Simulation summary

thermal atomic layer deposition of W on W(110) using W((CH3)3CN)2(N(CH3)2)2 followed by (CH3)2NNH2, doses: 10 Pa for 2 s then 100 Pa for 10 s, with 5 s purges
functional: a mean-field microkinetic model on RPBE//rev-vdW-DF2 (worse than guessing on published processes)
remark: this model missed its lab check; the model has no sink for the precursor's carbon, so any that stays limits growth; no growth of W, with solid WC favoured; that may be false, as this functional puts deposition too far uphill
net growth per cycle (GPC) of W at 100 °C: 0.00 atoms/nm²
net growth per cycle (GPC) of W at 200 °C: 0.00 atoms/nm²
net growth per cycle (GPC) of W at 300 °C: 0.00 atoms/nm²
net growth per cycle (GPC) of W at 400 °C: 0.00 atoms/nm²